First-principles data

| compound | space group | theory | mean distance d_avg of the 4 nearest atoms from the Cu site [Å] |
|---|---|---|---|
| Cu2CdZnO4 | Cm | DFT-PBE | 1.990 |